Calculated properties

compound; space group; system; method; remark; result
In replacing Hf near the interface of an amorphous HfO2 layer on amorphous InGa3Zn2O8; -; z = 5.7 Å into a-HfO2 (z = 0 at interface 1), bonding neighbors: 7 O; hybrid DFT (HSE06); "one site in one model; a metastable level; involves a charge at which the stack's own anions bond to each other; this method missed its lab check; includes rebonding"; mass-weighted displacement ΔQ between the charge states (+1/0) 12.6 amu^½ Å
wurtzite AlN; P63mc; Ta on Al's site, net spin 0 μB at charge +2 and 1 μB at charge +1; DD-r²SCAN; -; "mass-weighted displacement ΔQ between the charge states (+2/+1) 1.94 amu^½ Å; largest displacement of an atom between the charge states (+2/+1) 0.12 Å"
Si; -; silicon–zinc defect pair (Si_i–Zn_Si), overall spin moment 1 μB when the defect charge is +1, 0 μB when it is 0; DFT (r2SCAN); it has rearranged away from the named sites; "mass-weighted displacement ΔQ between the charge states (+1/0) 0.26 amu^½ Å; largest displacement of an atom between the charge states (+1/0) 0.01 Å"
monoclinic HfO2; P21/c; vacancy of O next to interstitial H, on the O site with 3 Hf neighbours at a mean 2.08 Å, net spin 0 μB at charge +1 and 1 μB at charge 0; DD-r²SCAN; one charge is never the lowest (negative U); "mass-weighted displacement ΔQ between the charge states (+1/0) 2.43 amu^½ Å; largest displacement of an atom between the charge states (+1/0) 0.14 Å"
2H-WSe2; -; hydrogen in an interstitial position, overall spin moment 0 μB when the defect charge is +1, 1 μB when it is 0; DD-r²SCAN; -; "mass-weighted displacement ΔQ between the charge states (+1/0) 3.58 amu^½ Å; largest displacement of an atom between the charge states (+1/0) 0.18 Å"
alpha-Al2O3; R-3c; As on O's site, net spin 0 μB at charge +5 and 1 μB at charge +4; DD-r²SCAN; "it has rearranged away from the named sites; an unsure charge correction"; "mass-weighted displacement ΔQ between the charge states (+5/+4) 1.56 amu^½ Å; largest displacement of an atom between the charge states (+5/+4) 0.14 Å"
monoclinic ZrO2; -; carbon in an interstitial position, overall spin moment 0 μB when the defect charge is +2, 1 μB when it is +1; HISS; one charge is never the lowest (negative U); "mass-weighted displacement ΔQ between the charge states (+2/+1) 2.20 amu^½ Å; largest displacement of an atom between the charge states (+2/+1) 0.17 Å"
interface-adjacent H interstitial in the Al2SiO5/GaN(0001) heterostructure; -; Ga-face (0001) GaN against a-Al2SiO5, interface 1, 5.0 Å into the amorphous side, neighbours 1 O (charge +1) or 1 Si (charge -1); hybrid DFT (HSE06); "one site in one model; a metastable level; the H stays a proton, with its electrons on the stack's own atoms; this method missed its lab check; includes rebonding"; mass-weighted displacement ΔQ between the charge states (0/-1) 9.1 amu^½ Å
HfZrO4; Pc; Si on Hf's site, net spin 1 μB at charge -1 and 0 μB at charge -2; DFT (r2SCAN); -; "mass-weighted displacement ΔQ between the charge states (-1/-2) 2.33 amu^½ Å; largest displacement of an atom between the charge states (-1/-2) 0.19 Å"
zinc-blende SiGe; F-43m; copper on the silicon site, alloy with ordered site occupancy, spin-only moment 1 μ_B at charge state 0, 0 μ_B at charge state -1; DD-r²SCAN; the spin is unsure; "mass-weighted displacement ΔQ between the charge states (0/-1) 3.54 amu^½ Å; largest displacement of an atom between the charge states (0/-1) 0.15 Å"
MgO; -; technetium on the magnesium site, overall spin moment 2 μB when the defect charge is +3, 3 μB when it is +2; hybrid DFT (HSE06); -; "mass-weighted displacement ΔQ between the charge states (+3/+2) 1.02 amu^½ Å; largest displacement of an atom between the charge states (+3/+2) 0.09 Å"
zinc-blende GaP; F-43m; Ga on P's site, net spin 3 μB at charge +1 and 2 μB at charge 0; DD-r²SCAN; the spin is unsure; "mass-weighted displacement ΔQ between the charge states (+1/0) 2.25 amu^½ Å; largest displacement of an atom between the charge states (+1/0) 0.10 Å"
C-site vacancy in the interface region of SiO2 on a 4H-SiC(11-20) substrate; -; at a depth of 6.9 Å in the 4H-SiC from interface 1, site bound to 4 Si; hybrid DFT (HSE06); "one site in one model; this method missed its lab check; includes rebonding"; mass-weighted displacement ΔQ between the charge states (0/-2) 6.5 amu^½ Å
α-quartz SiO2; P3_221; boron in an interstitial position, overall spin moment 0 μB when the defect charge is +3, 1 μB when it is +2; HISS; "one charge is never the lowest (negative U); an unsure charge correction"; "mass-weighted displacement ΔQ between the charge states (+3/+2) 5.16 amu^½ Å; largest displacement of an atom between the charge states (+3/+2) 0.81 Å"
N replacing O near the interface of an amorphous HfO2 layer on amorphous InGaZn4O7; -; 6.5 Å from interface 2 in a-InGaZn4O7, coordinated by 1 Ga, 1 In and 2 Zn; hybrid DFT (HSE06); "one site in one model; a metastable level; the glass itself may hold the carrier; includes a wider rearrangement of the stack; not converged with the cell's size; an unsure charge correction; this method missed its lab check; includes rebonding"; mass-weighted displacement ΔQ between the charge states (+3/+2) 38.4 amu^½ Å
beta-Si3N4; P6_3/m; vacancy–phosphorus defect pair (V_N–P_Si), N site surrounded by 3 Si atoms averaging 1.74 Å away, m_tot(q = 0) = 0 μB, m_tot(q = -1) = 1 μB; HISS; one charge is never the lowest (negative U); "mass-weighted displacement ΔQ between the charge states (0/-1) 1.73 amu^½ Å; largest displacement of an atom between the charge states (0/-1) 0.15 Å"
H_i near the SiO2/Si-strained Si0.5Ge0.5(001) interface; -; 5.4 Å from interface 1 in a-SiO2, bonded to 1 O for q = +1 and to 1 Si for q = -1; hybrid DFT (HSE06); "one site in one model; its depth differs with its charge; this method missed its lab check; includes rebonding"; mass-weighted displacement ΔQ between the charge states (+1/-1) 9.7 amu^½ Å
InGaZnO4; P2/m; vacancy–tin defect pair (V_Ga–Sn_Ga), ordered-cation model, N↑ − N↓ equivalent to 1 μB at q = -1 and 0 μB at q = -2; HISS; one charge is never the lowest (negative U); "mass-weighted displacement ΔQ between the charge states (-1/-2) 3.68 amu^½ Å; largest displacement of an atom between the charge states (-1/-2) 0.23 Å"
cubic Y2O3; -; cobalt on the yttrium site, Y site with 6 O ligands, mean bond length 2.28 Å, net spin moment 6 μB when the charge is +2 and 5 μB when it is +1, metastable geometry at charge +1; DD-r²SCAN; "the same atoms are lower as another defect; the spin is unsure"; "mass-weighted displacement ΔQ between the charge states (+2/+1) 2.71 amu^½ Å; largest displacement of an atom between the charge states (+2/+1) 0.16 Å"
rutile SnO2; P42/mnm; Cu on Sn's site, net spin 2 μB at charge -1 and 1 μB at charge -2; DD-r²SCAN; -; "mass-weighted displacement ΔQ between the charge states (-1/-2) 1.43 amu^½ Å; largest displacement of an atom between the charge states (-1/-2) 0.14 Å"
4H-SiC; P63mc; Ru on Si's site, on the hexagonal site of Si, net spin 1 μB at charge +1 and 0 μB at charge 0; DD-r²SCAN; -; "mass-weighted displacement ΔQ between the charge states (+1/0) 0.50 amu^½ Å; largest displacement of an atom between the charge states (+1/0) 0.04 Å"
silicon monovacancy near the interface of HfO2 with the (001) face of silicon; -; 0.3 Å into the Si from interface 2, the lower (001) face of Si against HfO2, at a site bonded to 2 O + 2 Si; hybrid DFT (HSE06); "one site in one model; one charge is only metastable; the defect moves or rebonds away from this site; includes a wider rearrangement of the stack; this method missed its lab check; includes rebonding"; mass-weighted displacement ΔQ between the charge states (+1/0) 23.5 amu^½ Å
c-In2O3; -; cobalt on the indium site, In site with 6 O ligands, mean bond length 2.18 Å, net spin moment 1 μB when the charge is +1 and 2 μB when it is 0, metastable geometry at charge 0; hybrid DFT (HSE06); a lower electronic state was found; "mass-weighted displacement ΔQ between the charge states (+1/0) 2.28 amu^½ Å; largest displacement of an atom between the charge states (+1/0) 0.26 Å"
wurtzite BeO; -; boron on the beryllium site, total magnetic moment 0 μB for q = -3 and 1 μB for q = -4, metastable configuration at q = -4; DFT (r2SCAN); "the same atoms are lower as another defect; an unsure charge correction"; "mass-weighted displacement ΔQ between the charge states (-3/-4) 2.77 amu^½ Å; largest displacement of an atom between the charge states (-3/-4) 0.66 Å"